DFT results

Formula; Case; Method; Remark; E_removal (easiest site found, any ligands from the surface) [eV]
germanium (100) surface, initially bare with p(2×2) buckled dimers, with 6.3 × 10¹⁴ N atoms/cm² adsorbed; removal of one surface atom as Ge(g), surface unit cell of 1.28 nm²; HSE06//r2SCAN+rVV10; "not checked against measurements; a rebuilt layer, which a real surface needn't reach; an upper bound"; 5.23
clean NiAl(110) surface after uptake of 4.3 Cl atoms/nm²; removal of one surface atom as Ni(g), surface unit cell of 0.92 nm²; r2SCAN+rVV10; "not checked against measurements; an upper bound"; 4.81